Computed values

formula; space group; case; method; remark; result
La2Rh4NiPdB2; I4/mmm, tetragonal; +3% strain applied along the [001] axis; r2SCAN; -; lowest ω_opt(Γ) (< 0 if imaginary) 24.13 cm^-1
ScSb2SeS3Br; Cm, monoclinic; -; r²SCAN+D3(BJ)-ATM; doubtful: it includes the strain energy of another functional's geometry; mixing enthalpy with respect to C2/m ScSb2S4Br and C2/m ScSb2Se4Br -8.618 meV per atom